DFT results

Q: What does r²SCAN give for Na2CuZnAl3Si2 [Imm2]?
A: The shear modulus G is 36 GPa and the Young's modulus (Y) is 88.1 GPa.

Q: What does PBEsol give for Nb2CoOsSn2 [I-42d]?
A: The net magnetic moment μ is 0.00 Bohr magnetons per atom.